Computed values

Formula  Symmetry  System  Functional  Remark  Surface energy per unit area [J/m2]
Mg<sub>2</sub>Cd<sub>2</sub>S<sub>3</sub>Te  P3m1  (11-20) face, 4.2 Å film  DFT-HSE06  -  0.29
Sc<sub>2</sub>Ga<sub>3</sub>AlN<sub>6</sub>  Cmmm  (010) face, 19.2 Å film  TM  doubtful: it includes the strain energy of another functional's geometry  1.03
Zr<sub>2</sub>Ru<sub>3</sub>PdSi<sub>3</sub>  Amm2  (110) face, 7.1 Å film  r2SCAN+SOC  doubtful: it includes the strain energy of another functional's geometry  2.13
Y<sub>2</sub>PdGa  P4/mmm  (110) face, 9.9 Å film  PET-OMat-S (machine-learned potential)  -  0.94
Ca<sub>3</sub>Pd<sub>2</sub>Ag  P4/mmm  (110) face, 5.0 Å film  DFT-r2SCAN  -  0.68
Ag<sub>4</sub>TeO<sub>5</sub>  I4/m  (100) face, 12.4 Å film  DFT-PBEsol  -  0.80
IrRhZnAl  F-43m  (110) surface, 8.4 Å film  optB88-vdW  -  2.10
BeZnTe<sub>2</sub>  Pna2<sub>1</sub>  (010) face, 12.4 Å film  MACE-MPA-0+D3(BJ) (machine-learned potential)  -  0.47
Ba<sub>2</sub>Ir<sub>3</sub>O<sub>8</sub>  C2/m  (110) face, 11.1 Å film  DFT (LDA)  doubtful: it includes the strain energy of another functional's geometry  1.08
rocksalt NpTe  -  (110) face, 4.3 Å film  DFT-PBEsol  -  0.91
CoNi<sub>3</sub>  P4/mmm  (110) face, 6.9 Å film  DFT (LDA)  doubtful: it includes the strain energy of another functional's geometry  2.99
Cd<sub>2</sub>Zn<sub>3</sub>Se<sub>2</sub>Te<sub>3</sub>  Cm  (010) face, 6.4 Å film  DFT-HSE06  -  0.30